Simulation summary

The reaction La-O + H2 → La-H + H-O of one molecule with one La-O bond in LaAlO3 with an amorphous structure (at one 2.79 Å bond picked for a low transition state, with the attacked La bonded to 6 O, and the leaving O to 4 La at angles of 87°, 127° and 130° to the bond, with the molecule beside it, before it reacts) was studied in r2SCAN+rVV10 (remark: a learned potential made the glass), where its Bader charge on the attacked La atom equals 2.12 e, its Bader charge q(O) of the leaving atom equals -1.36 e, its Bader effective charge of the attacking H atom from the molecule equals 0.02 e and its Bader charge q(H) of the transferred atom equals -0.05 e.